Q: What does rSCAN give for TeI4 (I41/amd)?
A: The hole mass (harmonic mean over directions) is 1.487 m_e.